Simulation summary

[MACE-MPA-0 (machine-learned potential)] MnVO4 (space group Cmmm): isotropic shear modulus μ (Hill approximation) = 71.70 GPa, Hill-averaged Young's modulus = 183.7 GPa
[PET-OMat-S (machine-learned potential)] TiNiSi2 (space group Pmn2_1), (100) surface, 3.8 Å slab: surface energy σ = 1.43 J/m^2
[DFT (r2SCAN)] ordered Cd0.25Hg0.75S0.125Se0.125Te0.75 (space group Pm): average distance between Cd and its 4 nearest neighbours = 2.784 Å, average distance between Hg and its 4 nearest neighbours = 2.796 Å
[DFT-PBE] KSn2AsBr2 (space group P-6m2): elastic constant C44 = 15.30 GPa, VRH Poisson's ratio = 0.304, polycrystalline longitudinal sound velocity = 3.165 km/s, transverse wave speed cT in a polycrystalline solid = 1.678 km/s, θD from elastic constants = 175.0 K